DFT-HSE06 predicts that the (001) orthorhombic Ba5P4 surface (Cmce) (16.7 Å slab) has an E_vac − E_CBM of 1.12 eV.
rev-vdW-DF2 predicts that a two-dimensional (2D) nanosheet of monoclinic ordered W0.5Mo0.5S0.5Se1.5 (Pm) (N = 2 layers) (remark: doubtful) has an E_vac − E_CBM of 4.52 eV.
HSE06+D3 predicts that a sheet of SnGeS2Se2 (Cm) (1 layer) (remark: doubtful) has an E_vac − E_CBM of 5.18 eV.
r2SCAN+rVV10 gives the (010) monoclinic CaZnAs surface (C2/m) (4.2 Å slab) an E_vac − E_CBM of 2.79 eV.
mTASK predicts that a two-dimensional (2D) nanosheet of GaAlS3 has an E_vac − E_CBM of 2.78 eV.
DFT-PBEsol gives the (100) orthorhombic ordered Hg0.5Zn0.5S surface (Pna2_1) (10.2 Å slab) an E_vac − E_CBM of 4.60 eV.
PBEsol+D3(BJ) gives the (100) orthorhombic CdTe surface (Pnma) (14.1 Å slab) an E_vac − E_CBM of 4.92 eV. Experimentally, CdTe (zinc blende, F-43m) has an electron affinity of 4.28 eV (300 K).
r2SCAN+D4 predicts that the (010) monoclinic ordered Mg0.2Cd0.8Se surface (Cm) (4.3 Å slab) has an E_vac − E_CBM of 3.61 eV.
DFT-HSE06 predicts that the (010) monoclinic ordered In0.5Ga0.5As0.5Sb0.5 surface (Cm) (6.5 Å slab) has an E_vac − E_CBM of 4.42 eV.
DFT-HSE06 gives the (110) surface of Fr2Se (Fm-3m) (11.9 Å film) an E_vac − E_CBM of 1.54 eV.
rMS-RPBEl predicts that the (010) orthorhombic AuSn4Sb3 surface (Pmn2_1) (8.0 Å slab) has an E_vac − E_CBM of 4.15 eV.
HISS gives a two-dimensional (2D) nanosheet of monoclinic In4Ga2Te3Se3 (Cm) (layer number N = 1) (remark: doubtful) an E_vac − E_CBM of 3.86 eV.
N12-SX gives a two-dimensional (2D) nanosheet of monoclinic BiSbS3 (C2/m) (N = 2 layers) an E_vac − E_CBM of 4.42 eV.
HSE06@PBE predicts that the (11-20) surface of wurtzite AlP (P63mc) (15.4 Å film) has an E_vac − E_CBM of 3.48 eV.
TASK predicts that the (11-20) NiAs-type MgTe surface (12.5 Å slab) has an E_vac − E_CBM of 2.48 eV.
DFT-r2SCAN gives the (001) surface of Ag2SeO4 (Fddd) (15.7 Å film) an E_vac − E_CBM of 5.38 eV.